DFT results

1. CdHgSe$_{2}$ in P$\bar{4}$m2, -1% biaxial strain in the (001) plane: Stillinger-Weber (force field) (remark: without LO-TO splitting) highest phonon wavenumber at q = 0 (without LO–TO splitting) 245 cm-1